{"compound": "Ta2N", "space_group": "P-31m, #162", "system": "Br_{i} defect, most stable site, Br next to 6 Ta and 3 N, host Ta/N displaced off the lattice sites, Br taken from HBr with release of H2", "method": "PBEsol on rescaled r²SCAN geometries", "remark": "not checked against measurements; the lowest interstitial has a host atom off its site, which may take a high barrier to reach; in the undisturbed crystal it would dissolve less, bind to vacancies more strongly and perhaps move faster; the small cell strains the interstitial, raising its energy", "E_sol (no ZPE) [eV]": 7.83, "energy of solution corrected for zero-point vibrations using r2SCAN frequencies [eV]": 7.85}
{"compound": "Ti2N", "space_group": "P42/mnm", "system": "S trapped at a vacancy of N, S next to 6 Ti, including the vacancy's formation, S taken from S2 gas, removed N referred to the pure element", "method": "r²SCAN+rVV10 on rescaled r²SCAN geometries", "remark": "not checked against measurements", "E_sol (no ZPE) [eV]": 1.81, "energy of solution corrected for zero-point vibrations using r2SCAN frequencies [eV]": 1.87}
{"compound": "AuAl2", "space_group": "Fm-3m, #225", "system": "Hf_{Au} defect", "method": "optB86b-vdW on r²SCAN geometries", "remark": "not checked against measurements", "solution energy of Hf relative to bulk Hf and bulk Au [eV]": 3.62}
{"compound": "NiSi2", "space_group": "Fm-3m", "system": "Mn on Si's site", "method": "optB86b-vdW on r²SCAN geometries", "remark": "not checked against measurements", "solution energy of Mn relative to bulk Mn and bulk Si [eV]": -0.04}
{"compound": "an extra Ga atom in amorphous W64B20N16", "system": "relaxed from the largest voids, mean over sites", "method": "DFT-r2SCAN", "remark": "not checked against measurements; a learned potential made the glass; the glass settled further at some sites", "solution energy referenced to bulk Ga [eV]": 0.57}
{"compound": "Y2O3 with an amorphous structure", "system": "one N2 molecule, guest in the most stable position of one cell, its centre 1.04 Å from the nearest atom of the empty glass, nearest guest–host pair N–Y at 2.46 Å", "method": "r²SCAN+rVV10", "remark": "not checked against measurements; a learned potential made the glass; bonds of the glass change", "solution energy (relative to the free gas, negative if bound) [eV]": 0.27, "solution-energy zero-point correction ΔE_ZPE [eV]": 0.07}
{"compound": "RuO2", "space_group": "P42/mnm, #136", "system": "C at a vacancy trap on the O sublattice, C neighboring 3 Ru, incl. O vacancy formation, μ_C from CH4 with H2 as product, μ_O from pure O", "method": "r²SCAN+rVV10 on rescaled r²SCAN geometries", "remark": "not checked against measurements; run without spin, though r2SCAN would give the crystal moments", "E_sol (no ZPE) [eV]": 5.27, "energy of solution corrected for zero-point vibrations using r2SCAN frequencies [eV]": 4.70}
{"compound": "TiSi", "space_group": "Pnma, #62", "system": "W_{i} defect", "method": "optB86b-vdW on r²SCAN geometries", "remark": "not checked against measurements; it pushes an atom of Si off its site", "solution energy of W relative to bulk W [eV]": 5.64}
{"compound": "CuAl2", "space_group": "I4/mcm, #140", "system": "vanadium-on-Cu substitution", "method": "DFT-r2SCAN", "remark": "not checked against measurements", "solution energy of V relative to bulk V and bulk Cu [eV]": 1.12}
{"compound": "ZrSiO4 with an amorphous structure", "system": "one Kr atom, guest in the most stable position of one cell, its centre 1.82 Å from the nearest atom of the empty glass, nearest guest–host pair Kr–O at 2.80 Å", "method": "rev-vdW-DF2 on r²SCAN+rVV10 geometries", "remark": "not checked against measurements; a learned potential made the glass; bonds of the glass change", "solution energy (relative to the free gas, negative if bound) [eV]": 0.60}
{"compound": "MoC", "space_group": "P-6m2, #187", "system": "F at a vacancy trap on the C sublattice, F coordination: 6 Mo + 8 C, incl. E_f of the C vacancy, μ_F from F2(g), μ_C from elemental C", "method": "RPBE on rescaled r²SCAN geometries", "remark": "not checked against measurements", "E_sol (no ZPE) [eV]": 0.07, "energy of solution corrected for zero-point vibrations using r2SCAN frequencies [eV]": 0.11}
{"compound": "W2N", "space_group": "I41/amd, #141", "system": "Mn_{W} defect", "method": "optB86b-vdW on r²SCAN geometries", "remark": "not checked against measurements; the host's order may not be its lowest", "solution energy of Mn relative to bulk Mn and bulk W [eV]": -0.26}
{"compound": "MoP", "space_group": "P-6m2", "system": "F trapped at a vacancy of Mo, F next to 2 Mo and 4 P, including the vacancy's formation, F taken from F2 gas, removed Mo referred to the pure element", "method": "r²SCAN+rVV10 on rescaled r²SCAN geometries", "remark": "not checked against measurements", "E_sol (no ZPE) [eV]": 0.94, "energy of solution corrected for zero-point vibrations using r2SCAN frequencies [eV]": 0.97}
{"compound": "ScAl", "space_group": "Pm-3m, #221", "system": "Ti_{Al} defect", "method": "PBEsol on r²SCAN geometries", "remark": "not checked against measurements", "solution energy of Ti relative to bulk Ti and bulk Al [eV]": 0.62}
{"compound": "RhSi", "space_group": "Pnma, #62", "system": "Y_{Si} defect", "method": "DFT-r2SCAN", "remark": "not checked against measurements", "solution energy of Y relative to bulk Y and bulk Si [eV]": 1.94}
{"compound": "Pd2Si", "space_group": "P-62m", "system": "La on Si's site, the lowest of the inequivalent sites, rich limits set by the pure elements or spontaneous vacancies, ignoring other compounds", "method": "optB86b-vdW on r²SCAN geometries", "remark": "not checked against measurements", "dissolution energy of La from bulk La (Pd-rich) [eV]": -1.24, "dissolution energy of La from bulk La (Si-rich) [eV]": 0.78}